## MnCu₂SiSSe₃ [Cm], on the lattice of Cu2CdSiSSe3
r²SCAN results
Debye temperature (elastic): 289.5 K

## In₄Ir [Im-3m]
HSEsol results
calculated energy band gap: 0.00 eV

## vacancy-ordered double perovskite Cs₂TeCl₆
HSE06@PBE results
calculated minimum direct band gap: 3.629 eV

## IrNbCa₂O₆ [Fm-3m]
GGA-PBEsol results
remark: without LO-TO splitting
highest Γ-point phonon frequency: 883 1/cm

## V2MoO6 [P-31m], +2.4% biaxial strain in the (0001) plane
TM results
calculated energy band gap: 0.00 eV

## MnIr [P4/mmm], +0.5% biaxial strain in the (001) plane
LDA (VWN) results
calculated energy band gap: 0.00 eV

## Tl₃Pd₄ [R-3]
GGA-PBEsol results
calculated energy band gap: 0.00 eV

## HfZr2SiO8 [Pmmn]
GGA-PBEsol results
optical absorption threshold at 10 per micron: 4.091 eV
optical reflectance for 589 nm light: 14.86 %
index of refraction at 589 nm: 2.255
extinction coefficient k at 589 nm: 0.000
index of refraction at 193 nm: 2.164
extinction coefficient k at 193 nm: 1.050

## NiAg8In5 [Amm2], at 5 GPa
r²SCAN results
volume: 17.7 Å³/atom

## AlIrTcTa [F-43m]
PBEsol+DMFT results
long-time d-shell moment in the paramagnet (maximum over sites): 0.000 μ_B
max. instantaneous d moment: 1.559 μ_B
quasi-particle mass in units of the bare band mass: 1.032

## C₁₀H₆S₂ [P-1], at 1 GPa
r2SCAN+D3(BJ) results
remark: doubtful
direction-averaged hole mass mh (harmonic mean): 2.648 m_e

## Ni₃PdV₂ [P4/mmm]
DFT-LDA results
N(E) within ~0.2 eV of EF: 1.112 states/eV per atom

## Pt₃SnZrSe₁₀ [P3m1], +0.8% biaxial strain in the (0001) plane
rVV10 results
N(E) within ~0.4 eV of EF: 0.237 states/eV per atom
E_strained − E_unstrained: 1.309 meV atom⁻¹
mean in-plane stress (negative in compression): 1.097 GPa

## Sn₃S₂Te₄ [P3m1], +4.5% uniaxial strain along [11-20]
mBEEF results
calculated energy band gap: 0.00 eV

## Sn₂TiMnLa [I-4m2]
r²SCAN results
remark: doubtful
enthalpy of formation: -0.50 eV per atom

## VSe [P6₃/mmc], +2.4% biaxial strain in the (10-10) plane
HSE results
remark: not the ground state
net magnetic moment μ: 1.50 μB per atom

## Pb₈Cd₂Se₃STe₆ [Pm]
HSE results
remark: doubtful: the cells may differ in a second way, such as a distortion that only some of them made, so their differences needn't come from the stated change
calculated minimum direct band gap: 1.430 eV

## Al₄Pd₅Y [P4/mmm], +1.5% uniaxial strain along [100]
GGA-PBEsol results
volume: 15.3 Å³/atom

## Bi₃As₅Te₆ [Pm], +2% biaxial strain in the (001) plane, other dimensions held
r²SCAN results
mean nearest-neighbor separation: 2.783 angstrom
distance from bismuth to the closest atom in its first coordination shell: 2.810 angstrom
largest Bi–ligand distance in the first coordination shell: 3.278 angstrom

## Ga₂Ir₃Fe [P4/mmm], -1% biaxial strain in the (110) plane
GGA-PBEsol results
N(E) within ~0.2 eV of EF: 0.481 states/eV per atom
spin polarisation of the electronic states near the Fermi level: -50.77 %
maximum local spin moment: 3.002 μ_B
E_strained − E_unstrained: 3.737 meV atom⁻¹
mean in-plane stress (negative in compression): -4.368 GPa

## Nb₁₃CuO₃₃ [C2/m], +4.5% biaxial strain in the (100) plane
HSE results
calculated minimum direct band gap: 2.518 eV
E_strained − E_unstrained: 45.91 meV atom⁻¹
mean in-plane stress (negative in compression): 10.44 GPa

## L12 AgPt₃, +2.25% uniaxial strain along [111]
r²SCAN results
unit-cell edge length a: 3.984 angstrom
density ρ: 18.21 g cm⁻³
mean nearest-neighbor separation: 2.789 angstrom
distance from silver to the closest atom in its first coordination shell: 2.789 angstrom
largest Ag–ligand distance in the first coordination shell: 2.845 angstrom
avg. transverse strain εT: -0.704 %
measured: unstrained AgPt3 (AuCu3 I type (L1_2), Pm-3m): a = 3.9 Å

## V₅Se₂ [I4/mmm], +4.5% shear strain between [100] and [001]
vdW-DF results
N(E) within ~0.2 eV of EF: 0.894 states/eV per atom

## ZrAuCuIn [F-43m]
r²SCAN results
N(E) within ~0.2 eV of EF: 0.354 states/eV per atom